Computed values

crystal	space group	system	functional	remark	result
Sn₃CuZr₅	#193	-	LDA	-	density of states within about 0.4 eV of the Fermi level 0.803 states/eV per atom
orthorhombic FeSe₂	-	+3% uniaxial strain along [001]	PBE	doubtful	energy relative to the unstrained cell 8.804 meV/atom; uniaxial stress, positive in tension 5.689 GPa